Calculated properties

Task: estimate the MACE-MPA-0 (machine-learned potential) result for VFe4S4 (#87).
Answer: volume 14 Å³/atom